Calculated properties

HSE06 predicts that the F<sub>O</sub>–La<sub>Hf</sub> center in monoclinic hafnium oxide (charge -1, spin 1/2, on the O site with 3 Hf at a mean 2.08 Å, about C1 symmetry, nucleus: Hf with 7 O at 2.04 to 2.25 Å, 5.62 Å from the atom with the most spin) (remark: hardly checked against measurements for such a metal; this charge is never the stable one; the orbital term is left out, and may be large; the isotropic part lacks core polarization) has a smallest-magnitude principal value of the ¹⁷⁷Hf hyperfine tensor of 16.2 MHz, a ¹⁷⁷Hf principal hyperfine coupling constant (middle by magnitude) of 17.2 MHz and a ¹⁷⁷Hf A-tensor eigenvalue of largest magnitude of 17.6 MHz.